With r²SCAN, we obtain for tetragonal NdNi₂Bi₂ (space group P4/nmm, No. 129) a theoretical density of 10.46 g/cm3, an energy relative to the most stable decomposition products of 131 meV per atom and a Fermi-level density of states of 0.43 per eV per atom.
With r²SCAN, we obtain for K2Se3 (space group Cmc21) a theoretical density of 3.38 g/cm3, an energy relative to the most stable decomposition products of -30 meV per atom and a cohesion energy of 2.81 eV atom⁻¹. Measurements on K2Se3 (Cmc21) find a density of 3.31 g/cm³ (directly measured, not X-ray density).
With r²SCAN, we obtain for Sc3P (space group Cmcm) (no spin) a theoretical density of 3.35 g/cm3, a cohesion energy of 4.75 eV atom⁻¹ and a Fermi-level density of states of 0.914 per eV per atom.
Calculations on tetragonal Pt₂CuSn (space group I4/mmm, No. 139) with r²SCAN yield a theoretical density of 15.33 g/cm3, an energy relative to the most stable decomposition products of 43 meV per atom, a cohesion energy of 4.99 eV atom⁻¹ and a Fermi-level density of states of 0.25 per eV per atom.
Calculations on cubic VCoSb (space group F4̄3m, No. 216) with r²SCAN yield a theoretical density of 7.84 g/cm3, an energy relative to the most stable decomposition products of 53 meV per atom, a cohesion energy of 4.16 eV atom⁻¹ and a Fermi-level density of states of 0.96 per eV per atom.
Calculations on triclinic Ag₂I₃Br (space group P1̄, No. 2) with rev-vdW-DF2 yield a theoretical density of 6.00 g/cm3 and an energy relative to the most stable decomposition products of 15 meV per atom.
With r2SCAN+rVV10, we obtain for hexagonal LaPd₂Ga₃ (space group P6/mmm, No. 191) a theoretical density of 8.58 g/cm3, an energy relative to the most stable decomposition products of 17 meV per atom, a cohesion energy of 4.51 eV atom⁻¹ and a Fermi-level density of states of 0.38 per eV per atom.
Calculations on cubic MgS (space group F4̄3m, No. 216) with r2SCAN+rVV10 yield a theoretical density of 2.08 g/cm3, an energy relative to the most stable decomposition products of 58 meV per atom and a cohesion energy of 4.09 eV atom⁻¹. When MgS (Fm-3m) is measured, the cohesive energy is 4 eV per atom (from formation heats). When MgS (cubic, Fm-3m) is measured, the density is 2.68 g/cm³ (theoretical density).
With r2SCAN+rVV10, we obtain for Mg3ZnS4 (space group P-43m) a theoretical density of 2.55 g/cm3, an energy relative to the most stable decomposition products of 56 meV per atom and a cohesion energy of 3.89 eV atom⁻¹.
Calculations on orthorhombic YCu (space group Cmcm, No. 63) with r²SCAN yield a theoretical density of 5.88 g/cm3, an energy relative to the most stable decomposition products of 11 meV per atom, a cohesion energy of 4.24 eV atom⁻¹ and a Fermi-level density of states of 0.83 per eV per atom.
With r²SCAN, we obtain for orthorhombic Gd₂CoSn₄ (space group Amm2, No. 38) a theoretical density of 8.34 g/cm3, an energy relative to the most stable decomposition products of 35 meV per atom, a cohesion energy of 4.18 eV atom⁻¹ and a Fermi-level density of states of 0.45 per eV per atom.
Calculations on Fe3Ge2 (space group R-3m) with r²SCAN yield a theoretical density of 7.53 g/cm3, an energy relative to the most stable decomposition products of 24 meV per atom, a cohesion energy of 4.39 eV atom⁻¹ and a Fermi-level density of states of 0.51 per eV per atom.
With r²SCAN, we obtain for TiCu3 (space group Pmmn) a theoretical density of 7.86 g/cm3, an energy relative to the most stable decomposition products of 7 meV per atom, a cohesion energy of 4.19 eV atom⁻¹ and a Fermi-level density of states of 0.64 per eV per atom.
Calculations on orthorhombic Sc₂SbO (space group Pmmn, No. 59) with r²SCAN yield a theoretical density of 5.24 g/cm3, an energy relative to the most stable decomposition products of 45 meV per atom, a cohesion energy of 5.53 eV atom⁻¹ and a Fermi-level density of states of 0.40 per eV per atom.
Calculations on orthorhombic La₁₁Mg₉Ag₄ (space group Cmmm, No. 65) with r²SCAN yield a theoretical density of 5.08 g/cm3, an energy relative to the most stable decomposition products of 13 meV per atom, a cohesion energy of 3.10 eV atom⁻¹ and a Fermi-level density of states of 0.92 per eV per atom.
Calculations on monoclinic ThAsN (space group P2₁/m, No. 11) with r²SCAN yield a theoretical density of 8.50 g/cm3, an energy relative to the most stable decomposition products of 33 meV per atom, a cohesion energy of 6.04 eV atom⁻¹ and a Fermi-level density of states of 0.05 per eV per atom.
With r²SCAN, we obtain for monoclinic AlSI (space group P2₁/m, No. 11) a theoretical density of 3.15 g/cm3, an energy relative to the most stable decomposition products of 52 meV per atom and a cohesion energy of 3.61 eV atom⁻¹.
With r²SCAN, we obtain for alpha-SrCN2 (space group Pnma) a theoretical density of 3.18 g/cm3, an energy relative to the most stable decomposition products of -416 meV per atom and a cohesion energy of 5.73 eV atom⁻¹.
Calculations on Cs2PdAs2 (space group Cmcm) with r2SCAN+rVV10 yield a theoretical density of 5.11 g/cm3, an energy relative to the most stable decomposition products of 211 meV per atom, a cohesion energy of 2.87 eV atom⁻¹ and a Fermi-level density of states of 0.42 per eV per atom.
Calculations on Ti2Cr3Pt3 (space group Pmmm) with r²SCAN yield a theoretical density of 11.73 g/cm3, an energy relative to the most stable decomposition products of 46 meV per atom, a cohesion energy of 5.20 eV atom⁻¹ and a Fermi-level density of states of 0.40 per eV per atom.
Calculations on Sr2Sn3O8 (space group P63mc) with r²SCAN yield a theoretical density of 5.43 g/cm3, an energy relative to the most stable decomposition products of 126 meV per atom and a cohesion energy of 4.99 eV atom⁻¹.
Calculations on rhombohedral KScO₂ (space group R3̄m, No. 166) with r²SCAN yield a theoretical density of 3.53 g/cm3, an energy relative to the most stable decomposition products of -108 meV per atom and a cohesion energy of 5.66 eV atom⁻¹. Experimentally, it has a density of 3.46 g/cm³ (α-NaFeO2 type, powder).
With HSE06+D3, we obtain for TmAgS2 (space group I41md) a theoretical density of 6.97 g/cm3 and an energy relative to the most stable decomposition products of 14 meV per atom.
Calculations on CaC2-type BaO₂ with r²SCAN yield a theoretical density of 5.55 g/cm3. Experiment gives BaO2 (I4/mmm) a density of 5.43 g/cm³ (tetragonal).
With r²SCAN, we obtain for Cu3AsSe2S2 (space group C2) a theoretical density of 5.14 g/cm3, an energy relative to the most stable decomposition products of 24 meV per atom and a cohesion energy of 3.42 eV atom⁻¹.
Calculations on Ce3Al4Si6 (space group P-3m1) with r²SCAN yield a theoretical density of 4.24 g/cm3, an energy relative to the most stable decomposition products of -1 meV per atom, a cohesion energy of 4.67 eV atom⁻¹ and a Fermi-level density of states of 0.43 per eV per atom.
Calculations on Ni6AlSn (space group P4/mmm) with r²SCAN yield a theoretical density of 8.79 g/cm3, an energy relative to the most stable decomposition products of 13 meV per atom, a cohesion energy of 4.59 eV atom⁻¹ and a Fermi-level density of states of 0.39 per eV per atom.
With r2SCAN+U, we obtain for triclinic MgV₆O₅F₁₉ (space group P1, No. 1) a theoretical density of 3.21 g/cm3 and an energy relative to the most stable decomposition products of 50 meV per atom.
Calculations on rutile SnO₂ with r²SCAN yield a theoretical density of 6.90 g/cm3, an energy relative to the most stable decomposition products of -514 meV per atom and a cohesion energy of 4.85 eV atom⁻¹. Experimentally, it has a density of 6.85 g/cm³ (rutile) and a cohesive energy of 1381.1 kJ/mol (enthalpy of atomisation at 298.15 K).
With r2SCAN+rVV10, we obtain for monoclinic Cr₂VTe₄ (space group C2/m, No. 12) a theoretical density of 6.43 g/cm3, an energy relative to the most stable decomposition products of 3 meV per atom, a cohesion energy of 3.71 eV atom⁻¹ and a Fermi-level density of states of 0.37 per eV per atom.
Calculations on monoclinic V₉O₂₂ (space group P2₁/m, No. 11) with r²SCAN yield a theoretical density of 3.54 g/cm3, an energy relative to the most stable decomposition products of 30 meV per atom, a cohesion energy of 5.84 eV atom⁻¹ and a Fermi-level density of states of 0.09 per eV per atom.
Calculations on huntite CaMg₃(CO₃)₄ with r²SCAN yield a theoretical density of 2.89 g/cm3, an energy relative to the most stable decomposition products of 5 meV per atom and a cohesion energy of 5.85 eV atom⁻¹. When CaMg3(CO3)4 (R32) is measured, the density is 2.88 g/cm³ (huntite, X-ray).